First-principles data

scandium aluminate in Pm-3m
functional: SevenNet-l3i5 (machine-learned potential)
formation energy: -2.8 eV atom⁻¹